{"formula": "intermetallic RuIn3", "sg": "P42/mnm", "xc": "PET-MAD-S 1.6 (machine-learned potential)", "cell volume per atom [A^3/atom]": 22.3}
{"formula": "GaIn7As5Sb3", "sg": "R3m", "xc": "LDA", "computed Eg [eV]": 0.00}
{"formula": "zinc iodide (ZnI2)", "sg": "R-3m", "experimental value": "ZnI2 (I41/acd): band gap 4.75 eV", "xc": "HSE06+D3(BJ)", "computed smallest valence-to-conduction band gap at the same k-point [eV]": 3.056}
{"formula": "Ti4WCu3", "sg": "P4/mmm", "xc": "MS1", "remark": "doubtful: it includes the strain energy of another functional's geometry", "ΔHf [eV/atom]": -0.11}
{"formula": "potassium iron sulfide (KFeS3)", "sg": "R-3m", "xc": "GGA-PBEsol", "computed Eg [eV]": 0.00}
{"formula": "Sn2BiScPb2O9", "sg": "Cmmm", "xc": "MACE-MPA-0 (machine-learned potential)", "wavenumber of the lowest-lying optical phonon at the Brillouin zone centre (negative if imaginary) [cm-1]": -172.7}
{"formula": "Sn3S2Se4", "sg": "P-3m1", "case": "P-3m1 order with 17% unlike pairs", "xc": "SCAN", "computed Eg [eV]": 0.96}
{"formula": "Cd3MgSe2Te2", "sg": "Cmm2", "xc": "HSE", "energy at which optical absorption first reaches 10 per micrometre [eV]": 3.140, "reflectivity at 589 nm [%]": 22.89, "refractive index at a wavelength of 589 nm": 2.813, "refractive index at a wavelength of 193 nm": 1.794, "k (193 nm)": 1.665}
{"formula": "yttrium chromium silicide (YCr2Si2)", "sg": "I4/mmm", "case": "+1% biaxial strain in the (001) plane", "xc": "TM", "near-Fermi-level density of states (DOS, window half-width ≈ 0.2 eV) [states/eV per atom]": 0.463, "maximum atom-resolved spin moment [μ_B]": 2.328, "energy relative to the unstrained structure [meV atom⁻¹]": 2.320, "direction-averaged in-plane stress σip (positive for tension) [GPa]": 2.228}
{"formula": "intermetallic Ti4VAl3", "sg": "I4/mmm", "case": "on the lattice of Ti4VGa3", "xc": "GGA-PBEsol", "incompressibility [GPa]": 146}
{"formula": "ZrNi2Si2", "sg": "I4/mmm", "case": "+2% biaxial strain in the (100) plane", "xc": "HSE12", "computed Eg [eV]": 0.00}
{"formula": "MnSnCl6", "sg": "P312", "xc": "mTASK", "remark": "not the ground state", "maximum atom-resolved spin moment [μ_B]": 4.653}
{"formula": "perovskite ZnKF3", "sg": "Pm-3m", "case": "-1.2% biaxial strain in the (110) plane", "xc": "GGA-PBEsol", "energy relative to the unstrained structure [meV atom⁻¹]": 2.030, "direction-averaged in-plane stress σip (positive for tension) [GPa]": -1.674}
{"formula": "Rh5Cu2", "sg": "Immm", "case": "on the lattice of Co5Cu2", "xc": "HSEsol", "near-Fermi-level density of states (DOS, window half-width ≈ 0.2 eV) [states/eV per atom]": 0.673}
{"formula": "CdAgCuGeSe2Te2", "sg": "P1", "case": "-2% uniaxial strain along [010]", "xc": "r2SCAN0", "computed smallest valence-to-conduction band gap at the same k-point [eV]": 1.463}
{"formula": "S", "sg": "C2/c", "xc": "TM", "remark": "doubtful", "me* [m₀]": 0.54}
{"formula": "Fe2Co2In", "sg": "R-3m", "xc": "r²SCAN", "wavenumber of the lowest-lying optical phonon at the Brillouin zone centre (negative if imaginary) [cm-1]": 169.8}
{"formula": "indium sodium titanium oxide (In3Na2TiO6)", "sg": "C2/m", "xc": "HSE", "cell volume per atom [A^3/atom]": 15.1}
{"formula": "HfZr4Zn5", "sg": "P4/mmm", "xc": "GGA-PBEsol", "incompressibility [GPa]": 120}
{"formula": "Ti2Mo2CN", "sg": "Imm2", "xc": "PET-MAD-S 1.6 (machine-learned potential)", "cell volume per atom [A^3/atom]": 12.4}
{"formula": "Y4CSeS", "sg": "Imma", "xc": "GGA-PBEsol", "ΔHf [eV/atom]": -1.29}
{"formula": "AgZnTaO4", "sg": "I-4", "xc": "CHGNet 0.3.0 (machine-learned potential)", "incompressibility [GPa]": 41}
{"formula": "HfMn2TeO8", "sg": "Cmmm", "case": "no spin", "xc": "r²SCAN", "remark": "doubtful: this method may have relaxed the cell to another structure than the given one", "energy relative to the FM-initialized state [meV per Mn atom]": 2163}
{"formula": "Cd6SnZn3S2Te8", "sg": "P1", "xc": "GGA-PBEsol", "cell volume per atom [A^3/atom]": 30.7}
{"formula": "HfSnPtS6", "sg": "P-31m", "xc": "TASK", "computed Eg [eV]": 1.92}
{"formula": "nickel tungsten selenide (NiWSe4)", "sg": "P2/c", "xc": "r2SCAN+rVV10", "near-Fermi-level density of states (DOS, window half-width ≈ 0.4 eV) [states/eV per atom]": 0.615}
{"formula": "Al7P2BiSb4", "sg": "R3m", "xc": "HSE", "computed smallest valence-to-conduction band gap at the same k-point [eV]": 0.515}
{"formula": "M'-YTaO4", "sg": "P2/c", "case": "+1.2% shear strain between [100] and [010]", "xc": "HSE", "mean NN distance [Å]": 1.971, "min. Ta–1NN distance [Å]": 1.864, "maximum first-shell bond length around tantalum [Å]": 2.202}
{"formula": "AmOBr", "case": "sheet, +0.75% biaxial strain in its plane", "xc": "HSE", "maximum atom-resolved spin moment [μ_B]": 5.366}
{"formula": "NbPtS2Se2", "sg": "Pm", "case": "at 1 GPa", "xc": "r2SCAN+D3(BJ)", "maximum first-shell bond length around platinum [Å]": 2.567, "volumetric change [%]": -2.691}
{"formula": "intermetallic WMo2", "sg": "P-1", "case": "at 5 GPa", "xc": "r²SCAN", "cell parameter a [Å]": 2.723, "unit cell dimension b [Å]": 5.216, "lattice parameter c [Å]": 6.846, "ρ_calc [g cm⁻³]": 13.39, "mean NN distance [Å]": 2.720, "min. Mo–1NN distance [Å]": 2.719}
{"formula": "GeSnSTe", "sg": "P4/mmm", "case": "at 2 GPa", "xc": "revTPSS", "computed Eg [eV]": 0.00}